DFT results

- cubic IrAl (111) in Pm-3m, #221, 15.5 Å slab, with a stepped cut in a cell of 4.23 × 7.33 Å, for the outermost Ir atom: r2SCAN meta-GGA (remark: r2SCAN probably overstates the clean faces' magnetism) net Bader charge -1.73 e, d_min(Ir-Al) 2.364 angstrom, atomic moment μat 0.13 μ_B
- TiN in Fm-3m, (111) surface, 17.1 Å slab, with a stepped cut in a cell of 5.98 × 5.98 Å at 60°, on one of the slab's two faces, for the N atom 0.33 Å below the outermost atom: r2SCAN meta-GGA (remark: r2SCAN probably overstates the clean faces' magnetism) net Bader charge -1.63 e, d_min(N-Ti) 1.957 angstrom
- cubic cadmium sulfide (111) in F-43m, #216, 20.4 Å slab, with a stepped cut in a cell of 8.31 × 8.31 Å at 60°, on one of the slab's two faces, for the S atom 0.08 Å below the outermost atom: r2SCAN meta-GGA (remark: may depend on the slab's thickness) net Bader charge -0.81 e, d_min(S-Cd) 2.444 angstrom
- BP in F-43m, (100) surface, 18.1 Å slab, cut between atomic planes 1.13 Å apart, with P outermost on one side and B on the other, reconstructed in a cell of 3.21 × 6.41 Å, on the side cut with P outermost, for the B atom 1.05 Å below the outermost atom: r2SCAN meta-GGA (remark: may depend on the slab's thickness) net Bader charge 0.59 e, d_min(B-P) 1.957 angstrom
- AlSb in F-43m, (111) surface, 21.4 Å slab, with a stepped cut in a cell of 8.73 × 8.73 Å at 60°, on one of the slab's two faces, for the Al atom 0.03 Å below the outermost atom: r2SCAN meta-GGA (remark: the clean faces are a reconstruction, which may need heat to form; may depend on the slab's thickness) net Bader charge 1.52 e, d_min(Al-Sb) 2.616 angstrom